Relaxed structures from a DFT study of interstitial Co in Zn2SnO4 (P4122)

They can include metastable forms and reference structures, such as a clean host or a free molecule. Learned potentials proposed many of the starting structures, and made any amorphous part.

A periodic cell (CoO64Sn16Zn32, charge +1, net moment 2 μB), relaxed in HSE06 with forces of up to 0.11 eV/Å left:
113
Lattice="6.133 6.133 -8.6148 6.133 -6.133 -8.6148 -6.133 6.133 -8.6148" pbc="T T T"
Zn 4.735 6.13 -23.709
O 4.524 3.194 -21.643
Zn 6.103 4.757 -21.563
O 4.533 6.067 -21.609
O 7.681 3.188 -21.484
Zn 4.573 7.679 -20.466
O 6.157 4.543 -19.467
O 2.922 4.551 -19.49
Sn 7.505 3.037 -19.426
O 6.178 1.537 -19.342
O 2.939 1.588 -19.281
O 9.05 1.612 -19.305
O 2.93 7.702 -19.289
Zn 4.566 4.571 -18.307
O 7.709 2.94 -17.357
O 1.582 0.085 -17.274
O 7.704 0.073 -17.291
O 1.601 2.963 -17.322
O 1.578 6.191 -17.255
O 1.586 9.055 -17.322
O 4.559 0.073 -17.174
O 10.682 0.085 -17.19
Sn 3.078 1.45 -17.218
Zn 6.132 1.37 -17.232
Sn 9.186 1.45 -17.246
O 4.553 6.189 -17.168
Sn 3.076 7.573 -17.23
O 4.555 2.939 -17.107
Zn 1.538 10.712 -16.171
Zn 1.86 4.6 -15.99
O 3.214 1.612 -15.159
O 9.326 1.587 -15.184
O 3.207 7.706 -15.17
Zn 4.751 -0.015 -15.087
O 6.086 1.538 -15.123
O -0.082 1.579 -15.145
Sn -1.463 3.053 -15.057
O -0.075 4.557 -15.103
Zn 4.806 6.131 -15.051
O -0.086 7.697 -15.139
Sn -1.452 9.194 -15.084
Sn 4.759 3.038 -15.037
O 6.107 4.544 -14.998
Zn -1.412 6.15 -15.043
O -0.091 10.691 -15.049
O 3.345 4.571 -14.897
Zn 7.703 1.548 -13.992
Zn 1.546 1.57 -14.014
Zn 1.548 7.667 -14.015
O 4.53 -2.914 -13.015
Sn 3.015 -1.442 -12.999
O 4.537 -0.096 -12.966
O -1.556 3.209 -13.009
O 4.583 3.188 -12.979
O -1.553 6.048 -12.971
Zn 6.116 -1.391 -12.947
Sn 9.185 -1.446 -12.938
O 1.538 -0.066 -12.918
O 7.684 -0.085 -12.878
Sn -3.055 4.686 -12.913
Zn 0.015 4.741 -12.902
Sn 3.117 4.691 -12.851
Zn 6.161 4.757 -12.902
O 1.594 6.037 -12.883
O 4.593 6.067 -12.931
O 7.687 -2.924 -12.842
O 1.601 3.219 -12.834
O 7.739 3.193 -12.822
Zn -1.572 7.682 -11.858
Zn 4.582 1.534 -11.834
O 2.785 -1.562 -10.953
O -3.193 4.541 -10.855
Sn 7.593 -3.08 -10.793
Zn 1.324 -0.002 -10.799
Zn 7.543 0.017 -10.807
Sn 1.439 3.054 -10.77
Sn 7.583 3.062 -10.767
O 0.078 4.549 -10.809
O 2.931 4.542 -10.824
O 6.222 4.559 -10.801
Zn 1.379 6.118 -10.762
O 6.214 -4.554 -10.705
O 6.205 -1.577 -10.748
O 0.062 1.568 -10.726
O 2.923 1.573 -10.679
O 6.217 1.564 -10.711
Zn 4.269 -1.535 -9.859
Zn -1.55 4.575 -9.682
Zn 4.592 4.579 -9.679
O 1.578 0.056 -8.682
O 1.574 2.917 -8.71
Zn 6.132 -4.772 -8.618
Co 6.132 -1.534 -8.618
O 4.552 0.057 -8.595
Zn -0.001 1.37 -8.617
Sn 3.056 1.441 -8.619
Zn 6.132 1.442 -8.618
O 4.53 -3.17 -8.528
O -1.576 2.917 -8.524
O 4.545 2.922 -8.529
Zn 1.548 4.574 -7.552
Zn 1.564 -1.561 -7.542
O 3.2 1.569 -6.561
O -0.065 1.568 -6.509
Sn -1.441 3.054 -6.464
O 3.209 -1.582 -6.36
O -2.934 4.542 -6.411
O -0.08 4.549 -6.425
O 3.192 4.54 -6.379
Zn 1.558 1.545 -5.384
O 1.598 -0.066 -4.24
Zn -1.548 1.57 -3.221
Zn 1.397 -0.002 -2.14

A periodic cell (CoO64Sn16Zn32, charge +2, net moment 3 μB), relaxed in DD-RSH-CAM:
113
Lattice="6.133 6.133 -8.6148 6.133 -6.133 -8.6148 -6.133 6.133 -8.6148" pbc="T T T"
Zn 4.752 6.139 -23.73
O 4.534 3.285 -21.686
O 4.545 6.014 -21.664
Zn 6.138 4.737 -21.567
O 7.688 3.231 -21.407
Zn 4.574 7.579 -20.627
O 2.92 4.577 -19.503
Sn 7.557 3.098 -19.362
O 6.186 4.573 -19.42
O 6.167 1.571 -19.312
O 2.952 1.631 -19.242
O 9.038 1.638 -19.25
O 3.084 7.866 -19.208
Zn 4.556 4.61 -18.274
O 1.572 0.146 -17.268
O 7.693 0.139 -17.274
O 1.565 2.992 -17.319
O 7.7 2.969 -17.307
O 1.545 6.216 -17.282
O 1.602 9.05 -17.298
O 10.675 0.134 -17.172
O 4.544 0.247 -17.216
Sn 3.02 1.546 -17.158
Sn 9.183 1.49 -17.195
Co 6.135 1.531 -17.148
O 4.518 2.998 -17.061
O 4.533 6.19 -17.103
Sn 3.033 7.525 -17.124
Zn 1.54 4.606 -16.111
O 9.314 1.651 -15.152
Zn -1.41 6.143 -15.168
Zn 4.716 0.019 -15.071
O -0.1 1.619 -15.101
O 3.189 1.628 -15.125
O 6.023 1.613 -15.074
Sn -1.46 3.095 -15.055
O -0.128 7.708 -15.094
O 3.176 7.726 -15.096
Sn -1.462 9.228 -15.109
O -0.088 10.695 -15.062
O 6.016 -1.554 -15.004
O 9.305 -1.586 -14.999
Sn 4.671 3.103 -15.015
O -0.115 4.605 -14.985
O 6.052 4.574 -14.955
Zn 4.735 6.148 -14.994
O 3.199 -1.567 -14.949
O 3.183 4.568 -14.918
Zn 1.536 1.574 -13.965
Zn 7.66 1.586 -13.969
Zn 1.514 7.704 -13.955
O 4.512 -2.894 -12.983
Sn 9.152 -1.424 -12.957
O -1.594 3.225 -12.999
O 4.533 3.235 -12.966
Sn 3.041 -1.412 -12.897
Zn 6.102 -1.356 -12.907
O 4.53 -0.061 -12.949
Sn -3.076 4.707 -12.9
Sn 3.068 4.717 -12.882
Zn 0.034 4.761 -12.945
Zn 6.131 4.755 -12.863
O 4.556 6.062 -12.901
O 7.726 -2.917 -12.805
O 1.54 -0.056 -12.832
O 7.702 -0.046 -12.843
O 1.581 3.242 -12.778
O 7.746 3.232 -12.758
O 1.57 6.067 -12.808
O -1.571 6.042 -12.589
Zn -1.579 7.935 -11.897
Zn 4.589 1.559 -11.827
O 2.894 -1.567 -10.853
Sn 7.574 -3.026 -10.76
O 6.198 -1.563 -10.82
Zn 7.489 -0.015 -10.753
O -3.058 4.501 -10.828
O 0.028 4.535 -10.774
O 2.917 4.573 -10.827
O 6.267 4.576 -10.758
O 6.211 -4.502 -10.693
Zn 1.359 0.013 -10.745
O 2.895 1.588 -10.656
O 6.257 1.591 -10.711
O -0.036 1.727 -10.697
Sn 1.489 3.083 -10.744
Sn 7.601 3.079 -10.717
Zn 1.501 6.184 -10.732
Zn -1.449 5.865 -10.443
Zn -1.49 3.311 -10.235
Zn 4.559 -1.538 -9.702
Zn 4.598 4.619 -9.658
O 1.553 0.105 -8.657
O 1.575 2.936 -8.707
Zn 6.113 -4.686 -8.597
O 4.537 0.115 -8.595
Zn 6.115 1.425 -8.62
Sn 3.045 1.463 -8.604
O 4.518 -3.161 -8.481
Zn -0.004 1.35 -8.488
O 4.528 2.935 -8.528
O -1.583 2.792 -8.406
Zn 1.523 -1.52 -7.503
Zn -4.559 4.617 -7.548
Zn 1.5 4.619 -7.547
O 3.211 1.582 -6.548
O -0.098 1.587 -6.424
Sn -1.464 3.079 -6.398
O 3.229 -1.505 -6.313
Zn 1.549 1.56 -5.343
O 1.593 -0.068 -4.179
Zn -1.562 1.594 -3.204
Zn 1.339 0.064 -2.11

A periodic cell (CoO64Sn16Zn32, charge +1, net moment 2 μB), relaxed in DD-RSH-CAM:
113
Lattice="6.133 6.133 -8.6148 6.133 -6.133 -8.6148 -6.133 6.133 -8.6148" pbc="T T T"
Zn 4.723 6.13 -23.709
O 4.516 3.193 -21.655
Zn 6.101 4.739 -21.563
O 4.529 6.046 -21.609
O 7.687 3.188 -21.471
Zn 4.578 7.67 -20.464
O 2.92 4.542 -19.504
O 6.173 4.538 -19.463
Sn 7.515 3.039 -19.424
O 6.196 1.545 -19.343
O 2.937 1.599 -19.267
O 9.053 1.623 -19.295
O 2.928 7.708 -19.275
Zn 4.57 4.579 -18.308
O 7.72 2.942 -17.368
O 1.587 0.11 -17.272
O 7.713 0.096 -17.289
O 1.601 2.979 -17.333
O 1.576 6.199 -17.251
O 1.594 9.051 -17.333
O 4.55 0.096 -17.175
O 10.677 0.11 -17.192
Zn 6.132 1.385 -17.232
Sn 3.074 1.467 -17.215
Sn 9.189 1.467 -17.249
O 4.547 6.208 -17.168
Sn 3.071 7.576 -17.228
O 4.544 2.941 -17.097
Zn 1.533 10.719 -16.174
Zn 1.85 4.615 -15.976
O 3.211 1.623 -15.17
O 9.327 1.599 -15.197
O 3.206 7.711 -15.181
Zn 4.739 -0.016 -15.088
O 6.067 1.545 -15.121
O -0.099 1.584 -15.142
Sn -1.467 3.055 -15.058
O -0.082 4.551 -15.084
O -0.102 7.703 -15.137
Sn -1.46 9.194 -15.083
O -0.109 10.684 -15.052
Sn 4.748 3.04 -15.04
O 6.09 4.538 -15.001
Zn -1.42 6.148 -15.041
Zn 4.795 6.13 -15.049
O 3.345 4.562 -14.884
Zn 7.697 1.54 -13.993
Zn 1.541 1.561 -14.008
Zn 1.543 7.661 -14.01
O 4.513 -2.919 -13.032
Sn 3.012 -1.452 -12.999
O 4.525 -0.114 -12.969
O -1.572 3.203 -13.021
O 4.577 3.187 -12.993
O -1.562 6.029 -12.968
Sn 9.185 -1.455 -12.94
Zn 6.113 -1.405 -12.939
O 1.54 -0.088 -12.921
O 7.693 -0.104 -12.882
Sn -3.055 4.678 -12.909
Zn 0.017 4.728 -12.91
Sn 3.119 4.681 -12.85
Zn 6.163 4.74 -12.901
O 1.606 6.019 -12.881
O 4.591 6.045 -12.929
O 7.703 -2.93 -12.829
O 1.618 3.215 -12.818
O 7.748 3.192 -12.81
Zn -1.566 7.673 -11.857
Zn 4.588 1.528 -11.839
O 2.786 -1.571 -10.965
O -3.193 4.531 -10.864
Sn 7.598 -3.078 -10.792
O 6.213 -1.582 -10.766
Zn 1.336 -0.003 -10.8
Zn 7.551 0.015 -10.809
Sn 1.448 3.054 -10.768
Sn 7.591 3.061 -10.767
O 0.095 4.542 -10.814
O 2.935 4.532 -10.833
O 6.239 4.551 -10.798
Zn 1.392 6.117 -10.762
O 6.23 -4.549 -10.708
O 0.08 1.574 -10.726
O 2.925 1.578 -10.668
O 6.234 1.57 -10.713
Zn 4.281 -1.519 -9.873
Zn -1.543 4.582 -9.682
Zn 4.598 4.586 -9.675
O 1.584 0.075 -8.682
O 1.587 2.916 -8.721
Zn 6.132 -4.757 -8.617
Co 6.132 -1.531 -8.618
O 4.555 0.066 -8.598
Zn -0.001 1.385 -8.617
Sn 3.06 1.443 -8.622
Zn 6.132 1.453 -8.617
O 4.53 -3.154 -8.516
O -1.589 2.916 -8.514
O 4.537 2.918 -8.517
Zn 1.54 4.582 -7.552
Zn 1.56 -1.554 -7.541
O 3.203 1.575 -6.575
O -0.082 1.575 -6.508
Sn -1.45 3.054 -6.467
O -2.938 4.532 -6.402
O -0.097 4.542 -6.42
O 3.191 4.53 -6.371
O 3.212 -1.591 -6.345
Zn 1.553 1.537 -5.385
O 1.602 -0.086 -4.241
Zn -1.543 1.561 -3.226
Zn 1.408 -0.003 -2.141

A periodic cell (CoO64Sn16Zn32, charge +4, net moment 3 μB), relaxed in HSE06 with forces of up to 0.20 eV/Å left:
113
Lattice="6.133 6.133 -8.6148 6.133 -6.133 -8.6148 -6.133 6.133 -8.6148" pbc="T T T"
Zn 4.776 6.128 -23.727
O 4.547 3.292 -21.669
O 4.546 6.035 -21.675
Zn 6.137 4.756 -21.58
O 7.673 3.215 -21.414
Zn 4.566 7.59 -20.633
O 2.92 4.585 -19.497
Sn 7.553 3.116 -19.383
O 6.175 4.578 -19.426
O 2.958 1.617 -19.233
O 8.994 1.618 -19.234
O 3.086 7.86 -19.222
O 6.114 1.599 -19.133
Zn 4.551 4.647 -18.309
O 1.644 0.112 -17.267
O 4.749 0.364 -17.27
O 7.52 2.863 -17.258
O 1.576 3.004 -17.301
O 1.539 6.205 -17.289
O 1.598 9.052 -17.288
O 10.673 0.095 -17.179
O 7.585 0.182 -17.218
Zn -0.004 1.404 -17.213
Co 6.149 1.546 -17.187
Sn 9.2 1.454 -17.189
Sn 3.02 1.569 -17.16
O 4.604 2.969 -17.101
O 4.542 6.172 -17.096
Sn 3.033 7.519 -17.122
Zn 1.532 4.629 -16.115
O 6.084 1.603 -15.276
O 9.312 1.635 -15.155
Zn -1.397 6.146 -15.177
O -0.071 1.613 -15.137
O 3.25 1.596 -15.132
Sn -1.448 3.093 -15.072
O -0.114 7.7 -15.092
O 3.179 7.717 -15.081
Sn -1.455 9.224 -15.11
O -0.07 10.699 -15.062
O 3.208 -1.539 -14.957
O 6.01 -1.524 -14.997
Zn 4.703 0.016 -14.984
Sn 4.672 3.132 -15.022
O -0.106 4.611 -14.995
Zn 4.742 6.17 -14.983
O 3.177 4.569 -14.937
O 6.063 4.577 -14.942
Zn 1.539 1.576 -13.967
Zn 7.714 1.588 -13.965
Zn 1.515 7.7 -13.973
O 4.511 -2.893 -12.956
Sn 9.144 -1.411 -12.964
O -1.581 3.235 -13.008
O 4.553 3.218 -12.977
Zn 0.041 4.759 -12.965
Sn 3.041 -1.406 -12.89
Zn 6.101 -1.363 -12.89
O 4.538 -0.036 -12.936
O 7.681 -0.023 -12.856
Sn 3.068 4.723 -12.884
O 4.556 6.077 -12.893
O 7.715 -2.92 -12.807
O 1.54 -0.041 -12.833
O 1.583 3.236 -12.798
O 7.733 3.22 -12.782
Zn 6.129 4.773 -12.846
O 1.556 6.089 -12.792
O -1.56 6.067 -12.581
Zn -1.665 7.937 -11.919
Zn 4.584 1.569 -11.796
Sn 7.557 -3.017 -10.755
O 2.885 -1.573 -10.821
O 6.179 -1.554 -10.816
Zn 7.474 -0.006 -10.752
O -3.047 4.514 -10.822
O 0.042 4.555 -10.765
O 2.919 4.585 -10.809
O 6.261 4.581 -10.76
O 6.193 -4.514 -10.663
Zn 1.335 0.029 -10.748
O 2.894 1.57 -10.661
O 6.239 1.587 -10.709
O -0.047 1.721 -10.703
Sn 1.492 3.073 -10.747
Sn 7.596 3.071 -10.719
Zn 1.499 6.148 -10.742
Zn -1.485 5.825 -10.506
Zn -1.481 3.29 -10.239
Zn 4.561 -1.526 -9.7
Zn 4.608 4.58 -9.664
O 1.544 0.076 -8.659
O 1.563 2.935 -8.694
O 4.543 0.098 -8.595
Sn 3.045 1.45 -8.596
Zn 6.115 1.42 -8.617
O 4.467 -3.159 -8.507
Zn -0.004 1.344 -8.481
O 4.535 2.928 -8.538
O -1.578 2.808 -8.405
Zn 1.516 -1.47 -7.455
Zn -4.553 4.585 -7.539
Zn 1.483 4.567 -7.512
O 3.212 1.567 -6.529
O -0.08 1.59 -6.419
Sn -1.461 3.078 -6.387
O 3.163 4.554 -6.401
O 3.217 -1.507 -6.338
Zn 1.559 1.566 -5.345
Sn 3.049 -1.423 -4.301
O 1.593 -0.049 -4.174
Zn -1.562 1.595 -3.197
Zn 1.334 0.057 -2.114

A periodic cell (CoO64Sn16Zn32, charge +4, net moment 1 μB), relaxed in HSE06 with forces of up to 0.12 eV/Å left:
113
Lattice="6.133 6.133 -8.6148 6.133 -6.133 -8.6148 -6.133 6.133 -8.6148" pbc="T T T"
Zn 4.761 6.133 -23.731
O 4.543 3.287 -21.667
O 4.545 6.032 -21.677
Zn 6.139 4.753 -21.583
O 7.673 3.215 -21.409
Zn 4.567 7.586 -20.635
O 2.928 4.58 -19.493
Sn 7.561 3.123 -19.373
O 6.181 4.583 -19.433
O 2.958 1.612 -19.229
O 9.002 1.625 -19.235
O 3.084 7.85 -19.224
O 6.127 1.595 -19.089
Zn 4.568 4.645 -18.326
O 1.621 0.105 -17.265
O 7.535 2.886 -17.261
O 1.616 3.001 -17.297
O 1.537 6.199 -17.288
O 1.597 9.044 -17.288
O 10.629 0.103 -17.178
O 7.494 0.271 -17.232
O 4.736 0.351 -17.241
Sn 3.026 1.533 -17.16
Sn 9.175 1.49 -17.184
Co 6.119 1.587 -17.182
O 4.706 2.894 -17.111
O 4.542 6.153 -17.099
Sn 3.034 7.509 -17.125
Zn 1.538 4.623 -16.112
O 6.098 1.611 -15.311
Zn -1.396 6.147 -15.179
O -0.071 1.612 -15.142
O 3.247 1.603 -15.135
O 9.315 1.643 -15.15
Sn -1.444 3.098 -15.069
O -0.117 7.702 -15.092
O 3.179 7.707 -15.082
Sn -1.461 9.226 -15.11
O -0.08 10.703 -15.064
O 3.203 -1.549 -14.963
O 6.008 -1.534 -14.996
Zn 4.708 0.004 -15.024
Sn 4.684 3.116 -15.007
O -0.099 4.614 -14.992
Zn 4.746 6.161 -14.985
O 3.194 4.554 -14.946
O 6.068 4.571 -14.942
Zn 1.538 1.579 -13.97
Zn 7.719 1.585 -13.971
Zn 1.513 7.705 -13.974
O 4.511 -2.896 -12.958
Sn 9.143 -1.412 -12.964
O 4.541 -0.033 -12.959
O -1.578 3.234 -13.004
O 4.555 3.214 -12.97
Zn 0.039 4.764 -12.96
Sn 3.041 -1.404 -12.896
Zn 6.099 -1.362 -12.89
O 7.68 -0.024 -12.857
Sn 3.067 4.722 -12.885
O 4.559 6.073 -12.893
O 7.716 -2.921 -12.803
O 1.54 -0.039 -12.839
O 1.586 3.238 -12.798
O 7.736 3.218 -12.782
Zn 6.134 4.771 -12.846
O 1.558 6.09 -12.799
O -1.555 6.067 -12.562
Zn -1.669 7.933 -11.912
Zn 4.584 1.559 -11.797
O 2.893 -1.562 -10.828
O 6.185 -1.556 -10.815
Zn 1.343 0.035 -10.753
Zn 7.479 -0.007 -10.751
O -3.047 4.508 -10.816
O 0.038 4.553 -10.766
O 2.911 4.598 -10.808
O 6.255 4.578 -10.758
Zn 1.493 6.163 -10.753
O 6.193 -4.512 -10.654
Sn 7.563 -3.022 -10.749
O 2.894 1.577 -10.663
O 6.239 1.583 -10.709
O -0.045 1.718 -10.704
Sn 1.489 3.079 -10.747
Sn 7.596 3.069 -10.719
Zn -1.477 5.823 -10.472
Zn -1.481 3.284 -10.241
Zn 4.564 -1.52 -9.699
Zn 4.599 4.588 -9.663
O 1.544 0.081 -8.66
O 1.564 2.954 -8.693
Zn 6.112 -4.735 -8.597
O 4.541 0.105 -8.595
Zn 6.116 1.421 -8.616
Sn 3.041 1.459 -8.597
O 4.474 -3.148 -8.502
Zn -0.004 1.339 -8.483
O 4.532 2.933 -8.537
O -1.576 2.793 -8.409
Zn 1.522 -1.478 -7.463
Zn -4.562 4.575 -7.539
Zn 1.465 4.585 -7.514
O 3.209 1.571 -6.529
O -0.08 1.584 -6.42
Sn -1.464 3.07 -6.388
O 3.148 4.559 -6.405
O 3.223 -1.501 -6.331
Zn 1.558 1.565 -5.343
Sn 3.055 -1.421 -4.293
O 1.594 -0.05 -4.171
Zn -1.564 1.595 -3.192
Zn 1.326 0.054 -2.115

A periodic cell (CoO64Sn16Zn32, charge +3, net moment 4 μB), relaxed in HSE06 with forces of up to 0.11 eV/Å left:
113
Lattice="6.133 6.133 -8.6148 6.133 -6.133 -8.6148 -6.133 6.133 -8.6148" pbc="T T T"
Zn 4.767 6.131 -23.73
O 4.545 3.28 -21.662
O 4.549 6.027 -21.673
Zn 6.141 4.749 -21.571
O 7.678 3.226 -21.41
Zn 4.568 7.584 -20.636
O 2.92 4.586 -19.493
Sn 7.562 3.121 -19.362
O 6.178 4.59 -19.425
O 2.941 1.624 -19.241
O 6.135 1.602 -19.181
O 9.017 1.624 -19.247
O 3.082 7.85 -19.222
Zn 4.556 4.622 -18.297
O 1.589 0.117 -17.269
O 7.644 2.944 -17.279
O 1.574 2.999 -17.303
O 1.536 6.201 -17.287
O 1.591 9.046 -17.29
O 10.663 0.108 -17.174
O 7.615 0.176 -17.223
O 4.613 0.267 -17.24
Sn 3.015 1.541 -17.16
Sn 9.192 1.488 -17.191
Co 6.133 1.529 -17.149
O 4.589 2.966 -17.092
O 4.539 6.167 -17.1
Sn 3.032 7.516 -17.122
Zn 1.538 4.614 -16.113
O 6.081 1.616 -15.206
Zn -1.396 6.14 -15.177
Zn 4.709 0.002 -15.061
O -0.072 1.61 -15.119
O 3.222 1.609 -15.124
O 9.32 1.641 -15.144
Sn -1.442 3.094 -15.062
O -0.113 7.697 -15.089
O 3.175 7.714 -15.081
Sn -1.454 9.223 -15.101
O -0.071 10.697 -15.059
O 3.199 -1.553 -14.963
O 6.021 -1.539 -15.005
Sn 4.668 3.121 -15.018
O -0.097 4.613 -14.986
O 6.067 4.575 -14.952
Zn 4.745 6.158 -14.99
O 3.181 4.577 -14.935
Zn 1.544 1.581 -13.967
Zn 7.699 1.587 -13.97
Zn 1.516 7.71 -13.959
O 4.516 -2.892 -12.967
Sn 9.149 -1.419 -12.959
O 4.539 -0.033 -12.967
O -1.583 3.231 -12.998
O 4.547 3.225 -12.97
Zn 0.036 4.774 -12.951
Sn 3.043 -1.402 -12.899
Zn 6.101 -1.35 -12.905
O 7.691 -0.025 -12.852
Sn 3.066 4.727 -12.881
Zn 6.131 4.769 -12.86
O 4.56 6.079 -12.897
O 7.712 -2.917 -12.813
O 1.54 -0.036 -12.834
O 1.58 3.242 -12.794
O 7.73 3.222 -12.783
O 1.559 6.093 -12.793
O -1.564 6.058 -12.566
Zn -1.616 7.932 -11.879
Zn 4.584 1.563 -11.818
Sn 7.557 -3.021 -10.758
O 2.899 -1.552 -10.838
O 6.179 -1.553 -10.823
Zn 7.475 -0.01 -10.754
O -3.065 4.5 -10.823
O 0.036 4.547 -10.766
O 2.918 4.592 -10.81
O 6.249 4.578 -10.763
O 6.187 -4.508 -10.676
Zn 1.351 0.028 -10.749
O 2.899 1.576 -10.666
O 6.236 1.583 -10.712
O -0.045 1.722 -10.705
Sn 1.492 3.08 -10.745
Sn 7.592 3.072 -10.723
Zn 1.492 6.174 -10.732
Zn -1.488 5.815 -10.458
Zn -1.488 3.283 -10.249
Zn 4.56 -1.533 -9.7
Zn 4.599 4.598 -9.658
O 1.546 0.086 -8.659
O 1.567 2.942 -8.694
Zn 6.115 -4.717 -8.597
O 4.542 0.101 -8.596
Zn 6.114 1.42 -8.617
Sn 3.043 1.458 -8.599
O 4.513 -3.156 -8.496
Zn -0.004 1.338 -8.485
O 4.537 2.933 -8.533
O -1.576 2.798 -8.41
Zn 1.53 -1.506 -7.49
Zn -4.558 4.593 -7.548
Zn 1.496 4.595 -7.531
O 3.214 1.567 -6.53
O -0.08 1.584 -6.422
Sn -1.461 3.074 -6.394
O 3.167 4.552 -6.396
O 3.229 -1.498 -6.331
Zn 1.56 1.566 -5.343
Sn 3.05 -1.421 -4.295
O 1.587 -0.05 -4.177
Zn -1.57 1.6 -3.199
Zn 1.319 0.06 -2.116

A periodic cell (CoO64Sn16Zn32, charge +4, net moment 1 μB), relaxed in DD-RSH-CAM with forces of up to 0.16 eV/Å left:
113
Lattice="6.133 6.133 -8.6148 6.133 -6.133 -8.6148 -6.133 6.133 -8.6148" pbc="T T T"
Zn 4.745 6.137 -23.73
O 4.536 3.286 -21.682
O 4.536 6.018 -21.675
Zn 6.136 4.746 -21.586
O 7.678 3.217 -21.398
Zn 4.571 7.582 -20.638
O 2.93 4.57 -19.504
Sn 7.564 3.119 -19.371
O 6.195 4.575 -19.432
O 2.963 1.615 -19.22
O 8.998 1.633 -19.225
O 3.091 7.865 -19.212
O 6.14 1.584 -19.118
Zn 4.572 4.654 -18.323
O 1.624 0.128 -17.26
O 7.555 2.893 -17.275
O 1.622 3.006 -17.312
O 1.547 6.218 -17.289
O 1.608 9.045 -17.3
O 10.62 0.125 -17.179
O 4.713 0.349 -17.237
O 7.526 0.266 -17.229
Sn 3.023 1.545 -17.163
Sn 9.181 1.511 -17.187
Co 6.12 1.582 -17.183
O 4.675 2.904 -17.094
O 4.532 6.169 -17.099
Sn 3.037 7.519 -17.126
Zn 1.534 4.631 -16.115
O 6.073 1.61 -15.272
O 9.312 1.655 -15.161
Zn -1.406 6.147 -15.192
O -0.091 1.621 -15.138
O 3.244 1.615 -15.147
Sn -1.45 3.101 -15.067
O -0.132 7.711 -15.098
O 3.177 7.713 -15.093
Sn -1.466 9.226 -15.115
O -0.1 10.7 -15.068
O 3.204 -1.559 -14.953
O 5.995 -1.552 -14.99
Zn 4.701 0.001 -15.018
Sn 4.678 3.117 -15.005
O -0.114 4.61 -14.992
Zn 4.733 6.155 -14.985
O 3.194 4.549 -14.933
O 6.053 4.566 -14.942
Zn 1.533 1.572 -13.969
Zn 7.72 1.581 -13.961
Zn 1.507 7.7 -13.975
O 4.501 -2.899 -12.968
Sn 9.146 -1.424 -12.96
O 4.533 -0.052 -12.952
O -1.583 3.236 -13.014
O 4.548 3.214 -12.977
Zn 0.04 4.757 -12.959
Sn 3.043 -1.413 -12.899
Zn 6.096 -1.372 -12.888
O 7.69 -0.046 -12.858
Sn -3.075 4.706 -12.899
Sn 3.069 4.71 -12.885
O 4.551 6.055 -12.891
O 7.728 -2.925 -12.792
O 1.548 -0.058 -12.841
O 1.591 3.241 -12.786
O 7.749 3.223 -12.766
Zn 6.136 4.762 -12.847
O 1.568 6.072 -12.805
O -1.562 6.055 -12.565
Zn -1.673 7.928 -11.925
Zn 4.59 1.554 -11.798
Sn 7.572 -3.022 -10.751
O 2.89 -1.572 -10.844
O 6.202 -1.563 -10.816
Zn 1.357 0.033 -10.754
Zn 7.485 -0.009 -10.753
O -3.037 4.506 -10.822
O 0.044 4.55 -10.767
O 2.903 4.594 -10.818
O 6.274 4.575 -10.755
Zn 1.503 6.169 -10.763
O 6.212 -4.505 -10.655
O 2.887 1.587 -10.653
O 6.261 1.594 -10.709
O -0.04 1.736 -10.702
Sn 1.488 3.084 -10.747
Sn 7.608 3.076 -10.719
Zn -1.466 5.828 -10.484
Zn -1.476 3.279 -10.237
Zn 4.568 -1.514 -9.704
Zn 4.602 4.598 -9.664
O 1.551 0.101 -8.658
O 1.569 2.95 -8.705
Zn 6.112 -4.723 -8.595
O 4.533 0.122 -8.602
Zn 6.116 1.432 -8.621
Sn 3.041 1.467 -8.6
O 4.474 -3.144 -8.492
Zn -0.007 1.345 -8.479
O 4.522 2.936 -8.532
O -1.577 2.787 -8.398
Zn 1.517 -1.47 -7.461
Zn -4.568 4.584 -7.538
Zn 1.463 4.556 -7.491
O 3.208 1.583 -6.545
O -0.1 1.586 -6.418
Sn -1.476 3.065 -6.386
O 3.152 4.55 -6.391
O 3.228 -1.506 -6.315
Zn 1.549 1.557 -5.344
O 1.602 -0.066 -4.17
Zn -1.555 1.587 -3.196
Zn 1.337 0.057 -2.113
